Simulation summary

Calculations on perovskite CrYO3 (+1.6% uniaxial strain along [100]) with LDA+U (remark: not the ground state) yield a net magnetization of 0.6 μ_B/atom.